An O atom (bonded to 1 In and 2 Ga; to 2 In and 2 Ga without the defect; 3.77 Å from the defect) at interstitial H (charge +1; as a hydroxyl; nearest metals In at 2.4 Å, In at 2.6 Å, In at 2.7 Å, In at 2.7 Å and Ga at 2.9 Å) in amorphous indium gallium oxide with an atomic In:Ga ratio of 2:1 was studied in HSE06 on r2SCAN geometries (remark: such values missed their lab check; a learned potential made the glass), where its C_Q(¹⁷O) equals 4.60 MHz.

Within r2SCAN+rVV10, the etch step (*O)2SiF2 + CH2F2(g) → (*O)SiF3 + *OCH2F (CH2F2 breaking the Si-O back bond; once the site has reacted with 1 HF) on α-cristobalite SiO2(101) with 4.9 single silanols per nm² (1.63 nm² cell) is found to have a Si-F distance at the transition state (a bond that the reaction forms) of 1.66 Å, a O-C distance at the transition state (a bond that the reaction forms) of 2.45 Å, a fluorine–carbon separation in the transition state for the bond that breaks of 2.22 Å, a silicon–oxygen separation in the transition state for the bond that breaks of 1.76 Å and a lower limit for the imaginary reaction-coordinate frequency of the activated complex of 318 cm-1.

Within DFT-LDA, manganese impurity at the Σ5 (310)[001] symmetric tilt boundary in fcc rhodium (sitting substitutionally on Rh positions, solute excess counted as 1.09 solute atoms per nm²) is found to have a m_Mn, magnetic moment of the Mn solute of 3.58 μB.

the gas-phase ion-pair formation e⁻ + ZrCpBr3 → ZrBr3⁺ + Cp⁻ + e⁻ was studied in B2GP-PLYP-D3(BJ)//ωB97X-D3(BJ) (remark: not checked against measurements), where its 0 K thermochemical limit for the reaction equals 10.25 eV.

The reaction SiH2CH3* → SiH* + CH4(g) (elimination from an adsorbed fragment; the group's CH3 leaves with one of its own H atoms) at two bonded surface atoms (Si-SiH2CH3 and Si-H) on otherwise H-covered Si(110) (1.25 nm² cell) was studied in transition-state theory on ωB97M-V//r2SCAN+rVV10 with a CCSD(T) cluster correction (remark: not checked against measurements), where its log k (base 10, s⁻¹) relative to the beginning of the reaction pathway, T = 400 °C equals -8.0, its log k (base 10, s⁻¹) relative to the beginning of the reaction pathway, T = 600 °C equals -3.0, its log k (base 10, s⁻¹) relative to the beginning of the reaction pathway, T = 800 °C equals 0.1 and its log k (base 10, s⁻¹) relative to the beginning of the reaction pathway, T = 1000 °C equals 2.3.

the reaction TiCpCl2* + AlH3Cl* → TiHCpCl2* + AlH2Cl* on Al-terminated γ-TiAl(110) was studied in RPBE//rev-vdW-DF2 (remark: may include the slab's own magnetism; a bond is so stretched that an adsorbate may be little more than its pieces; the barrier may be far too high, as the path may not begin at the reactant's lowest pose; further bonds break past the saddle), where its activation energy relative to the separately adsorbed reactants equals 0.66 eV.

Within r2SCAN+rVV10, the reaction HfCp(NMe2)3 → C11H22HfN3* + H* (by C-H scission; HfCp(NMe2)3 = (cyclopentadienyl)tris(dimethylamido)hafnium) at a full inhibitor layer of butylamine (bound by BuNH2 → C4H10N* + ½ H2; 2.5 per nm²) on Ru (0001), bare (1.57 nm² supercell) (remark: the inhibitors move aside, over an unknown barrier) is found to have a dTS(C–H), reacting atoms of 1.64 Å, a dTS(H–Ru), reacting atoms of 1.69 Å and a dTS(C–Ru), reacting atoms of 2.41 Å.

The etch step *Al + *OH + HBr(g) → *Al-Br + H2O(g) (HBr turning OH into H2O) on (10-10)-oriented AlN with one Al–OH bond per surface Al and one N–H bond per surface N (0.93 nm² surface cell) was studied in rev-vdW-DF2//r2SCAN+rVV10 (remark: not checked against measurements; a barrierless path may exist; a higher saddle may lie on the way; the saddle covers only a later part of the step; the saddle covers only part of the step; the surface is metastable, as it has a lower form), where its ΔE‡_rev (adsorbed products → TS) equals 0.58 eV.

one In atom on free-standing monolayer h-BN with a four-atom hole (one B and its three neighbours) was studied in rev-vdW-DF2 on r2SCAN+rVV10 geometries (remark: not checked against measurements), where its penetration barrier through the sheet from the landing site equals 3.04 eV.

The mean line of the regular As atoms inside the Al0.25Ga0.75As in a stack of fully strained Al0.25Ga0.75As on (001) GaAs was studied in PBEsol on HSE06 geometries (remark: one small model of the interface; the alloy is an ordered stand-in), where its spread (standard deviation) of initial-state 3d core-level shifts among arsenic atoms equals 0.00 eV.

La_{Si} in zircon-type ZrSiO4 was studied in DD-RSH-CAM (remark: a charge may not be stable; this method missed its lab check on levels), where its zero-phonon energy for electron capture at a centre of charge 0 equals 4.83 eV, its relaxation energy for electron capture in charge state 0 equals 1.70 eV, its mean phonon energy Eph for capture of an electron by the 0 charge state equals 92 meV, its classical barrier for electron capture by multiphonon emission at a center of charge 0 equals 1.44 eV, its emission peak energy for radiative electron capture in charge state 0 equals 3.13 eV and its emission linewidth at room temperature for electron capture by the 0 charge state equals 0.96 eV.

Within PBEsol with a finer k-mesh on r2SCAN+rVV10 geometries, the Ir/o-HfO2/Ir stack in short circuit ((001)-oriented Pca2_1 film, (111)-oriented metal) (8 cation layers, mismatch taken up by straining the fcc Ir, abrupt interfaces, no domain walls, P = 0 taken at cubic fluorite) (remark: the same calculation in HSE06 missed its lab check; the electrode is strained by up to 6.4%) is found to have an EC − EF at the interface that the polarisation points away from of 2.52 eV, an n-type Schottky barrier with polarisation pointing towards the interface of 2.57 eV, a hole injection barrier at the electrode from which the polarization points away of 1.86 eV and a Schottky barrier for holes ΦBp (P toward the contact) of 1.81 eV.

Within BEEF-vdW on rescaled rev-vdW-DF2 geometries, W in place of one Si atom 5.4 Å below the Si-terminated C49-TiSi2(021) surface (axes a < c < b) (remark: the same calculation in rev-vdW-DF2 missed its lab check on pure metals; the real surface would probably be partly covered by its own adatoms) is found to have a substitution energy of W for Si relative to bulk W and bulk Si of 1.91 eV.

Within transition-state theory on optB88-vdW//r2SCAN+rVV10, dichlorobis(cyclopentadienyl)hafnium adsorbed on non-crystalline HfO2 with 6.7 surface OH groups per square nanometer (supercell area 1.19 nm², p_gas = 10 Pa) (remark: not checked against measurements; one patch of a glass that a learned potential made) is found to have a log10 θeq of the intact molecule at 250 °C, neglecting reactions of -0.4.

t-ZrO2 (space group P42/nmc) co-doped with 6.25% Al and 6.25% Ga on cation sites plus 3.12% compensating V_O per O site (unstressed, disorder represented by a single Zr28Al2Ga2O62 quasirandom cell) was studied in HSE06 on r2SCAN+rVV10 geometries (remark: not checked against measurements; the tetragonal cell is distorted, and is tetragonal only on average), where its calculated band-gap energy (counting any defect levels) equals 5.33 eV.

An H atom (of a hydroxyl; nearest O at 0.991 and 1.74 Å; its O has Zn at 2.02 Å (which has 4 O), Ga at 2.16 Å (5 O), In at 2.32 Å (6 O)) at interstitial H (charge +1; as a hydroxyl; nearest metals Zn at 2.4 Å, Zn at 2.5 Å, In at 2.6 Å, Ga at 2.9 Å and In at 3.0 Å) in non-crystalline InGaZnO4 formed by cooling at 3 kelvin per picosecond was studied in LAK on r2SCAN geometries (remark: such values missed their lab check, which had only other elements; a learned potential made the glass; includes a lasting rearrangement of the glass), where its ²H quadrupole coupling C_Q (eQV_zz/h) equals 0.217 MHz and its asymmetry ηQ of the quadrupole coupling tensor equals 0.06.

A Cl atom (bonded to Al; one of 3 alike) of gaseous aluminium trichloride (AlCl3) (isolated gas-phase molecule) was studied in r2SCAN+rVV10, where its r(Cl-Al) equals 2.07 Å.

Within PBE0-D3(BJ)//ωB97X-D3(BJ), the gas-phase dissociative electron attachment e⁻ + GaMe2(SMe) → GaMe(SMe)⁻ + CH3 (remark: not checked against measurements) is found to have a 0 K thermochemical limit for the reaction of 1.56 eV.

Within ωB97X-D3(BJ), gaseous GaMe(OtBu) (name: (tert-butoxo)(methyl)gallium) is found to have a net Hirshfeld charge on the Ga atom of 0.36 e, a Hirshfeld fragment charge of the CH3 ligand of -0.11 e, a Hirshfeld charge of the tert-butoxy group of -0.25 e, a Ga Hirshfeld spin population of 0.67, a Hirshfeld spin population ρs(CH₃) of 0.19 and a Hirshfeld spin population on the tert-butoxide ligand of 0.14.

Within ωB97M-V//ωB97X-D3(BJ), the gas-phase dissociation HiPr-amd⁺ → CH3CHNHC(CH3)NCH(CH3)2 + CH3⁺ (parent molecule: N,N'-diisopropylacetamidine) (remark: not checked against measurements) is found to have a D(0 K) of 5.61 eV.

polar o-phase (Pca21) ZrO2(001) with CoAl(110) top and bottom contacts shorted together (8 cation layers, mismatch taken up by straining the CsCl-type CoAl, abrupt interfaces, no domain walls, P = 0 taken at cubic fluorite) was studied in PBEsol with a finer k-mesh on r2SCAN+rVV10 geometries (remark: the same calculation in r2SCAN+rVV10 missed its lab check; the electrode is strained by up to 6.5%; sensitive to spin; includes any change in the interface's bonding), where its Φn(P away from electrode) − Φn(P toward electrode) equals -0.72 eV.

Within HSE06 hybrid DFT, interstitial H in zinc-blende SiGe (F-43m) (an ordered alloy, charge 0, spin 1/2, about C3v symmetry) (remark: this charge is never the stable one; probably depends on the cell's size; sensitive to the k-mesh) is found to have a spin population summed over all Ge atoms of 0.57 electrons, a spin population summed over all H atoms of 0.06 electrons and a spin population summed over all Si atoms of 0.37 electrons.

Ti-doped antipolar orthorhombic Pbca ZrO2 with 6.25% of the cation sites occupied by Ti (-1% biaxial strain relative to the polar phase's (111) plane, lowest-energy orientation for this phase, one Zr30Ti2O64 SQS cell) was studied in DFT (PBEsol) (remark: not checked against measurements), where its total energy relative to the ferroelectric orthorhombic (Pca2_1) film equals -12.9 meV per formula unit.

Within DFT-LDA, polar orthorhombic (Pca21) Hf0.5Zr0.5O2 with Zn on 3.12% of the cation sites and compensating vacancies on 1.56% of the O sites (Zr16Hf15ZnO63 SQS (one configuration), (111) film, in-plane strain -2% biaxial, single domain, long axis labelled 1, polarization axis labelled 3 with its sense taken from the fluorite parent) (remark: not checked against measurements) is found to have a clamped-film piezoelectric coefficient d33,f along the film normal of -3.15 pm/V.